According to PBEsol ΔSCF on HSE06 geometries, a Hf atom (bonded to 6 O at 1.95 to 2.33 Å; 2.2 Å from the defect's centre; 1.1 Å into the monoclinic HfO2 from the interface) at an O vacancy (charge +1; spin moment 1 μB; 0.8 Å into the monoclinic HfO2 from the interface) in a stack of m-phase HfO2(001) on an amorphous SiO2 layer (remark: atoms' shifts narrowly missed their lab check; one small model of the interface; the mean of any spin-split line; includes a move of the unpaired electrons, which photoemission may not show; the frozen core made Hf's shifts 21% too large in test molecules) has a core-level Hf 4f binding-energy shift (relative to the mean line inside the monoclinic HfO2 without the defect) of 0.05 eV.